Computed values

formula	space group	functional	L* value	CIELAB a*	CIE b*	C*
TiFe₂Al₅	No. 139	r²SCAN	79	1	2	3
ScMgZnAl	Pmmm	r²SCAN	80	-1	2	2
Au₂Zn₃Ga	No. 26	r²SCAN	90	-1	2	2
Zr3AsN	Cmcm	r²SCAN	79	-1	5	5
Y₃Mg₂RuIr₂Zn	No. 38	r²SCAN	81	-1	0.00	1
CaPtP	P-6m2	r²SCAN	79	-1	12	12
MoRu₂	No. 12	r²SCAN	84	1	-1	1
SrAg2P2	I4/mmm	r²SCAN	71	-4	4	5
Hf₃Ni₈Cu	No. 160	r²SCAN	83	1	5	5
LaPd2GeSi	I4mm	r²SCAN	71	0.00	6	6
Cu₅GaAl₂	No. 139	r²SCAN	82	2	1	2
YRu4Sn6	I-42m	r²SCAN	73	-2	-4	4
VW₂B₂	No. 127	r²SCAN	80	-2	4	4
Ca₂Pd₃Si₅	No. 72	r²SCAN	76	2	7	7
ScZnAl₂	No. 63	r²SCAN	81	-1	5	5
Ni₂RuCu	No. 123	r²SCAN	89	-1	5	5